Computed values

1. FeSi-type RuSi, interstitial O atom: DD-RSH-CAM distance between O and its nearest neighbor Si in the 0 charge state 1.71 Å